[LDA] 4H-carborundum in P63mc, (0001) biaxial strain, ε = -3.6%: calculated smallest direct gap = 3.110 eV; vs lab value: unstrained SiC (3C, F-43m): smallest direct gap 6.0 eV (298 K)